Relaxed structures from a DFT study of atomic I adsorbed on Co/Si-terminated CoSi(100) precovered with 6.0 I per nm²

They can include metastable forms and reference structures, such as a clean host or a free molecule. Learned potentials proposed many of the starting structures, and made any amorphous part.

A slab (Co48I8Si48), relaxed in rev-vdW-DF2 with the first 48 atoms held:
104
Lattice="12.4992 0 0 -3.1248 9.3744 0 0 0 22.5" pbc="T T F"
Co 0 2.219 6
Co 6.25 2.219 6
Co 3.125 5.344 6
Co 9.374 5.344 6
Co 0 8.469 6
Co 6.25 8.469 6
Si 0.983 0 6.055
Si 7.232 0 6.055
Si 4.107 3.125 6.055
Si 10.357 3.125 6.055
Si 0.983 6.25 6.055
Si 7.232 6.25 6.055
Si 4.687 0.58 6.874
Si 10.937 0.58 6.874
Co 2.468 1.562 6.929
Co 8.718 1.562 6.929
Si 1.562 3.704 6.874
Si 7.812 3.704 6.874
Co -0.657 4.687 6.929
Co 5.593 4.687 6.929
Si -1.562 6.829 6.874
Si 4.687 6.829 6.874
Co 2.468 7.812 6.929
Co 8.718 7.812 6.929
Co 4.687 2.468 8.21
Co 10.937 2.468 8.21
Co 1.562 5.593 8.21
Co 7.812 5.593 8.21
Co -1.562 8.718 8.21
Co 4.687 8.718 8.21
Si 0.58 1.562 8.264
Si 6.829 1.562 8.264
Si 3.704 4.687 8.264
Si 9.954 4.687 8.264
Si 0.58 7.812 8.264
Si 6.829 7.812 8.264
Co 5.344 0 9.139
Co 11.594 0 9.139
Si 3.125 0.983 9.084
Si 9.374 0.983 9.084
Co 2.219 3.125 9.139
Co 8.469 3.125 9.139
Si 0 4.107 9.084
Si 6.25 4.107 9.084
Co -0.906 6.25 9.139
Co 5.344 6.25 9.139
Si 3.125 7.232 9.084
Si 9.374 7.232 9.084
Co 0.006 2.216 10.411
Co 6.273 2.237 10.43
Co 3.148 5.339 10.42
Co 0.019 8.463 10.398
Co 6.271 8.469 10.427
Si 7.246 0.018 10.477
Si 4.116 3.134 10.469
Si 10.354 3.119 10.498
Co 9.365 5.325 10.45
Si 1 6.237 10.466
Si 7.227 6.226 10.524
Si -2.137 9.369 10.459
Si 4.697 0.547 11.295
Si 10.964 0.554 11.305
Co 2.456 1.551 11.294
Si 1.57 3.676 11.317
Co -0.628 4.676 11.317
Si -1.539 6.805 11.288
Si 4.692 6.804 11.319
Co 2.478 7.799 11.3
Co 8.738 7.77 11.341
Co 8.713 1.58 11.397
Si 7.801 3.7 11.379
Co 5.616 4.66 11.379
Co 4.668 2.427 12.547
Co -1.503 8.727 12.547
Co 10.967 2.461 12.611
Co 1.606 5.585 12.577
Co 4.708 8.73 12.563
Co 7.84 5.576 12.74
Si 0.596 7.757 12.747
Si 0.572 1.5 12.785
Si 6.803 1.544 12.831
Si 3.69 4.616 12.812
Si 10.025 4.612 12.777
Si 6.812 7.773 12.79
Si 3.181 0.891 13.46
Si 9.506 0.855 13.496
Co 2.209 2.971 13.488
Si 0.071 4.022 13.523
Co -0.863 6.148 13.489
Co 5.301 6.149 13.479
Si 3.193 7.176 13.496
Si 9.547 7.174 13.473
Co 2.196 9.237 13.476
Co 8.497 9.22 13.472
Co 8.396 3.153 13.65
Si 6.105 3.924 13.702
I 8.359 5.258 15.344
I 8.597 1.562 15.788
I 1.317 3.165 15.852
I -0.525 6.532 15.922
I 4.535 6.837 15.855
I 1.476 9.361 15.864
I 8.748 8.969 15.952
I 5.329 3.33 16.224

A slab (Co48I8Si48), relaxed in rev-vdW-DF2 with the first 48 atoms held:
104
Lattice="12.4992 0 0 -3.1248 9.3744 0 0 0 22.5" pbc="T T F"
Co 0 2.219 6
Co 6.25 2.219 6
Co 3.125 5.344 6
Co 9.374 5.344 6
Co 0 8.469 6
Co 6.25 8.469 6
Si 0.983 0 6.055
Si 7.232 0 6.055
Si 4.107 3.125 6.055
Si 10.357 3.125 6.055
Si 0.983 6.25 6.055
Si 7.232 6.25 6.055
Si 4.687 0.58 6.874
Si 10.937 0.58 6.874
Co 2.468 1.562 6.929
Co 8.718 1.562 6.929
Si 1.562 3.704 6.874
Si 7.812 3.704 6.874
Co -0.657 4.687 6.929
Co 5.593 4.687 6.929
Si -1.562 6.829 6.874
Si 4.687 6.829 6.874
Co 2.468 7.812 6.929
Co 8.718 7.812 6.929
Co 4.687 2.468 8.21
Co 10.937 2.468 8.21
Co 1.562 5.593 8.21
Co 7.812 5.593 8.21
Co -1.562 8.718 8.21
Co 4.687 8.718 8.21
Si 0.58 1.562 8.264
Si 6.829 1.562 8.264
Si 3.704 4.687 8.264
Si 9.954 4.687 8.264
Si 0.58 7.812 8.264
Si 6.829 7.812 8.264
Co 5.344 0 9.139
Co 11.594 0 9.139
Si 3.125 0.983 9.084
Si 9.374 0.983 9.084
Co 2.219 3.125 9.139
Co 8.469 3.125 9.139
Si 0 4.107 9.084
Si 6.25 4.107 9.084
Co -0.906 6.25 9.139
Co 5.344 6.25 9.139
Si 3.125 7.232 9.084
Si 9.374 7.232 9.084
Co 0.023 2.215 10.42
Co 6.24 2.201 10.45
Co 3.146 5.344 10.427
Co 9.393 5.338 10.398
Co 0.023 8.487 10.43
Co 6.255 8.465 10.411
Si 0.991 0.01 10.469
Si 4.102 3.101 10.524
Si 10.374 3.113 10.466
Si 7.237 6.244 10.459
Si 0.996 6.267 10.477
Si 4.104 9.368 10.497
Si 10.944 0.551 11.317
Co 8.746 1.551 11.317
Si 1.568 3.679 11.319
Si 7.835 3.68 11.289
Co 5.613 4.645 11.341
Co -0.647 4.674 11.3
Si -1.553 6.797 11.296
Si 4.714 6.804 11.305
Co 8.706 7.8 11.294
Si 4.676 0.575 11.378
Co 2.49 1.536 11.379
Co 2.464 7.83 11.396
Co 7.872 5.602 12.547
Co -1.581 8.677 12.547
Co 10.98 2.46 12.578
Co 1.583 5.605 12.564
Co 4.717 8.711 12.611
Co 4.714 2.45 12.74
Si 9.97 4.633 12.747
Si 0.566 1.492 12.812
Si 6.9 1.488 12.775
Si 3.688 4.65 12.788
Si 6.822 7.75 12.784
Si 0.553 7.793 12.83
Si 9.445 0.897 13.524
Co 2.178 3.024 13.48
Co 8.511 3.022 13.489
Si 0.068 4.052 13.497
Si 6.421 4.05 13.474
Co -0.929 6.113 13.476
Co 5.372 6.096 13.472
Si 3.256 7.106 13.496
Si 9.43 7.142 13.46
Co 8.458 9.222 13.487
Co 5.271 0.027 13.649
Si 2.98 0.799 13.703
I 5.245 2.136 15.342
I 2.344 7.812 15.787
I 10.687 0.045 15.851
I 8.858 3.42 15.92
I 1.41 3.709 15.855
I -1.641 6.244 15.866
I 5.622 5.849 15.952
I 2.208 0.211 16.221

A slab (Co48I8Si48), relaxed in rev-vdW-DF2 with the first 48 atoms held:
104
Lattice="12.4992 0 0 -3.1248 9.3744 0 0 0 22.5" pbc="T T F"
Co 0 2.219 6
Co 6.25 2.219 6
Co 3.125 5.344 6
Co 9.374 5.344 6
Co 0 8.469 6
Co 6.25 8.469 6
Si 0.983 0 6.055
Si 7.232 0 6.055
Si 4.107 3.125 6.055
Si 10.357 3.125 6.055
Si 0.983 6.25 6.055
Si 7.232 6.25 6.055
Si 4.687 0.58 6.874
Si 10.937 0.58 6.874
Co 2.468 1.562 6.929
Co 8.718 1.562 6.929
Si 1.562 3.704 6.874
Si 7.812 3.704 6.874
Co -0.657 4.687 6.929
Co 5.593 4.687 6.929
Si -1.562 6.829 6.874
Si 4.687 6.829 6.874
Co 2.468 7.812 6.929
Co 8.718 7.812 6.929
Co 4.687 2.468 8.21
Co 10.937 2.468 8.21
Co 1.562 5.593 8.21
Co 7.812 5.593 8.21
Co -1.562 8.718 8.21
Co 4.687 8.718 8.21
Si 0.58 1.562 8.264
Si 6.829 1.562 8.264
Si 3.704 4.687 8.264
Si 9.954 4.687 8.264
Si 0.58 7.812 8.264
Si 6.829 7.812 8.264
Co 5.344 0 9.139
Co 11.594 0 9.139
Si 3.125 0.983 9.084
Si 9.374 0.983 9.084
Co 2.219 3.125 9.139
Co 8.469 3.125 9.139
Si 0 4.107 9.084
Si 6.25 4.107 9.084
Co -0.906 6.25 9.139
Co 5.344 6.25 9.139
Si 3.125 7.232 9.084
Si 9.374 7.232 9.084
Co 0.023 2.215 10.42
Co 3.146 5.344 10.427
Co 9.393 5.338 10.398
Co 0.023 8.487 10.43
Co 6.256 8.465 10.411
Si 0.991 0.009 10.469
Co 6.24 2.2 10.45
Si 4.102 3.101 10.524
Si 10.374 3.113 10.466
Si 7.237 6.244 10.459
Si 0.997 6.267 10.477
Si 4.104 9.368 10.498
Si 10.945 0.551 11.317
Co 8.747 1.551 11.317
Si 1.568 3.679 11.319
Si 7.835 3.68 11.288
Co 5.613 4.645 11.341
Co -0.647 4.674 11.3
Si -1.552 6.797 11.296
Si 4.714 6.804 11.305
Co 8.706 7.801 11.294
Si 4.676 0.575 11.379
Co 2.491 1.536 11.38
Co 2.464 7.83 11.396
Co 7.872 5.602 12.547
Co -1.581 8.677 12.547
Co 10.98 2.46 12.578
Co 1.583 5.605 12.564
Co 4.717 8.711 12.611
Co 4.716 2.451 12.74
Si 9.97 4.633 12.747
Si 0.566 1.491 12.812
Si 6.901 1.488 12.777
Si 3.688 4.649 12.789
Si 6.822 7.75 12.785
Si 0.553 7.793 12.831
Si 9.445 0.897 13.523
Co 2.177 3.024 13.48
Co 8.511 3.023 13.49
Si 6.422 4.05 13.473
Si 0.068 4.051 13.496
Co -0.929 6.112 13.476
Co 5.372 6.095 13.472
Si 3.256 7.105 13.495
Si 9.431 7.141 13.46
Co 8.458 9.222 13.488
Co 5.271 0.027 13.65
Si 2.98 0.798 13.702
I 5.235 2.133 15.344
I 2.348 7.812 15.788
I 10.691 0.041 15.852
I 8.851 3.409 15.922
I 1.409 3.711 15.856
I -1.65 6.237 15.864
I 5.623 5.844 15.951
I 2.206 0.205 16.223

A slab (Co48I8Si48), relaxed in rev-vdW-DF2 with the first 48 atoms held:
104
Lattice="12.4992 0 0 -3.1248 9.3744 0 0 0 22.5" pbc="T T F"
Co 0 2.219 6
Co 6.25 2.219 6
Co 3.125 5.344 6
Co 9.374 5.344 6
Co 0 8.469 6
Co 6.25 8.469 6
Si 0.983 0 6.055
Si 7.232 0 6.055
Si 4.107 3.125 6.055
Si 10.357 3.125 6.055
Si 0.983 6.25 6.055
Si 7.232 6.25 6.055
Si 4.687 0.58 6.874
Si 10.937 0.58 6.874
Co 2.468 1.562 6.929
Co 8.718 1.562 6.929
Si 1.562 3.704 6.874
Si 7.812 3.704 6.874
Co -0.657 4.687 6.929
Co 5.593 4.687 6.929
Si -1.562 6.829 6.874
Si 4.687 6.829 6.874
Co 2.468 7.812 6.929
Co 8.718 7.812 6.929
Co 4.687 2.468 8.21
Co 10.937 2.468 8.21
Co 1.562 5.593 8.21
Co 7.812 5.593 8.21
Co -1.562 8.718 8.21
Co 4.687 8.718 8.21
Si 0.58 1.562 8.264
Si 6.829 1.562 8.264
Si 3.704 4.687 8.264
Si 9.954 4.687 8.264
Si 0.58 7.812 8.264
Si 6.829 7.812 8.264
Co 5.344 0 9.139
Co 11.594 0 9.139
Si 3.125 0.983 9.084
Si 9.374 0.983 9.084
Co 2.219 3.125 9.139
Co 8.469 3.125 9.139
Si 0 4.107 9.084
Si 6.25 4.107 9.084
Co -0.906 6.25 9.139
Co 5.344 6.25 9.139
Si 3.125 7.232 9.084
Si 9.374 7.232 9.084
Co -0.009 2.201 10.45
Co 6.273 2.215 10.42
Co 3.144 5.338 10.399
Co 9.396 5.345 10.428
Co 0.006 8.465 10.411
Co 6.273 8.487 10.43
Si 7.24 0.009 10.469
Si 4.124 3.113 10.466
Si 10.351 3.101 10.524
Si 0.987 6.244 10.459
Si 7.246 6.267 10.477
Si -2.145 9.368 10.497
Si 4.695 0.551 11.316
Co 2.497 1.551 11.317
Si 1.585 3.68 11.289
Si 7.817 3.68 11.32
Co -0.636 4.645 11.341
Co 5.602 4.674 11.3
Si -1.535 6.803 11.305
Si 4.697 6.796 11.296
Co 2.456 7.8 11.294
Si 10.926 0.575 11.378
Co 8.74 1.536 11.38
Co 8.714 7.83 11.396
Co 1.622 5.602 12.547
Co 4.668 8.677 12.547
Co 4.731 2.46 12.577
Co 7.833 5.606 12.564
Co -1.532 8.711 12.611
Co 10.964 2.451 12.739
Si 3.72 4.632 12.746
Si 0.65 1.488 12.775
Si 6.815 1.492 12.812
Si 9.937 4.65 12.788
Si 0.573 7.75 12.785
Si 6.803 7.794 12.83
Si 3.197 0.897 13.523
Co 2.261 3.021 13.49
Co 8.427 3.025 13.48
Si 0.172 4.05 13.474
Si 6.317 4.052 13.498
Co -0.877 6.096 13.472
Co 5.32 6.112 13.477
Si 3.181 7.141 13.461
Si 9.506 7.107 13.496
Co 2.209 9.222 13.487
Co 11.52 0.027 13.65
Si 9.23 0.799 13.703
I 11.484 2.139 15.342
I 8.594 7.819 15.787
I 4.443 0.04 15.852
I 2.6 3.411 15.923
I 7.658 3.715 15.856
I 4.596 6.237 15.866
I -0.63 5.848 15.953
I 8.453 0.212 16.217

A slab (Co48I7Si48), relaxed in rev-vdW-DF2 with the first 48 atoms held:
103
Lattice="12.4992 0 0 -3.1248 9.3744 0 0 0 22.5" pbc="T T F"
Co 0 2.219 6
Co 6.25 2.219 6
Co 3.125 5.344 6
Co 9.374 5.344 6
Co 0 8.469 6
Co 6.25 8.469 6
Si 0.983 0 6.055
Si 7.232 0 6.055
Si 4.107 3.125 6.055
Si 10.357 3.125 6.055
Si 0.983 6.25 6.055
Si 7.232 6.25 6.055
Si 4.687 0.58 6.874
Si 10.937 0.58 6.874
Co 2.468 1.562 6.929
Co 8.718 1.562 6.929
Si 1.562 3.704 6.874
Si 7.812 3.704 6.874
Co -0.657 4.687 6.929
Co 5.593 4.687 6.929
Si -1.562 6.829 6.874
Si 4.687 6.829 6.874
Co 2.468 7.812 6.929
Co 8.718 7.812 6.929
Co 4.687 2.468 8.21
Co 10.937 2.468 8.21
Co 1.562 5.593 8.21
Co 7.812 5.593 8.21
Co -1.562 8.718 8.21
Co 4.687 8.718 8.21
Si 0.58 1.562 8.264
Si 6.829 1.562 8.264
Si 3.704 4.687 8.264
Si 9.954 4.687 8.264
Si 0.58 7.812 8.264
Si 6.829 7.812 8.264
Co 5.344 0 9.139
Co 11.594 0 9.139
Si 3.125 0.983 9.084
Si 9.374 0.983 9.084
Co 2.219 3.125 9.139
Co 8.469 3.125 9.139
Si 0 4.107 9.084
Si 6.25 4.107 9.084
Co -0.906 6.25 9.139
Co 5.344 6.25 9.139
Si 3.125 7.232 9.084
Si 9.374 7.232 9.084
Co 0.016 2.213 10.416
Co 3.144 5.347 10.431
Co 9.393 5.338 10.405
Co 0.023 8.48 10.431
Co 6.255 8.463 10.415
Co 6.247 2.2 10.453
Si 4.111 3.117 10.504
Si 10.37 3.115 10.47
Si 7.239 6.245 10.465
Si 0.994 6.262 10.48
Si -2.138 9.372 10.466
Si 4.11 9.365 10.499
Si 10.94 0.549 11.313
Co 2.489 1.554 11.325
Co 8.743 1.554 11.324
Si 1.559 3.679 11.323
Si 7.838 3.683 11.297
Co -0.65 4.668 11.306
Co 5.614 4.655 11.34
Si -1.558 6.794 11.305
Si 4.712 6.807 11.311
Co 8.713 7.795 11.305
Si 4.694 0.584 11.351
Co 2.466 7.83 11.399
Co 10.97 2.461 12.581
Co 1.581 5.59 12.575
Co 7.877 5.606 12.562
Co -1.571 8.687 12.561
Co 4.713 8.709 12.626
Co 4.727 2.482 12.726
Si 0.558 1.492 12.782
Si 6.892 1.481 12.783
Si 9.97 4.631 12.778
Si 3.678 4.651 12.788
Si 6.823 7.747 12.795
Si 0.565 7.76 12.812
Si 3.058 0.844 13.446
Si 9.456 0.89 13.521
Co 2.181 2.983 13.505
Co 8.49 3.006 13.517
Si 0.058 4.049 13.523
Si 6.416 4.064 13.468
Co -0.912 6.119 13.466
Co 5.358 6.101 13.488
Si 3.238 7.106 13.511
Si 9.446 7.144 13.509
Co 8.461 9.228 13.481
Co 5.253 0.01 13.647
I 5.055 2.053 15.373
I 2.268 7.78 15.82
I 10.83 0.037 15.881
I 1.247 3.308 15.887
I -1.678 6.515 15.854
I 8.694 3.283 15.977
I 5.614 5.843 15.963
